Simulation summary

| Crystal | Symmetry | System | Theory | Calculated direct band gap [eV] |
|---|---|---|---|---|
| ZnSiN$_2$ | P3m1 | - | r2SCAN0 | 2.834 |
| Ba$_3$HfZr$_2$O$_9$ (barium hafnium zirconium oxide) | Cmmm | using the Pb$_3$HfZr$_2$O$_9$ cell parameters | HSE06@PBE | 5.371 |
| In3GaSe4 | I-42m | - | r2SCAN | 0.180 |
| BiSb3Se3Te3 | - | sheet, +2% uniaxial strain in its plane, at right angles to a shortest lattice vector | PBEsol | 0.945 |
| SrAl$_2$ZrO$_6$ (strontium aluminum zirconium oxide) | Imm2 | - | r2SCAN | 4.009 |
| Al$_3$B$_5$N$_8$ | Pmm2 | - | GLLB-SC | 5.850 |
| MgZnSi$_2$O$_6$ | C2/c | - | HSE06 | 6.182 |
| MgZnSe2 | R3m | - | r2SCAN0 | 3.967 |
| YB$_3$O$_6$ | Ibam | - | HSE06@PBE | 7.299 |
| CdSn$_2$ZnO$_4$ (cadmium tin zinc oxide) | Imm2 | 6 GPa | HSE06@PBE | 1.342 |
| ordered Ga$_{0.5}$Al$_{0.5}$N | Pmn2$_1$ | - | PBE0@PBE | 4.943 |
| ordered Si$_{0.5}$Ge$_{0.25}$Sn$_{0.25}$ | Pmm2 | ε$_{biax}$ = +1% in the (001) plane | r2SCAN | 0.530 |